Q: What does r2SCAN+rVV10 give for Bi2ThRa in R-3m, #166?
A: The calculated VBM–CBM gap is 0.30 eV.

Task: estimate the r2SCAN meta-GGA result for Sc2Co3Ni in R-3m.
Answer: calculated VBM–CBM gap 0.00 eV

Task: estimate the HSE06 hybrid DFT result for RuSeS in Fdd2, #43.
Answer: calculated VBM–CBM gap 1.43 eV

Task: estimate the r2SCAN meta-GGA result for Ru2TmGe2 in I4/mmm, #139 (remark: 4f levels left out).
Answer: calculated VBM–CBM gap 0.00 eV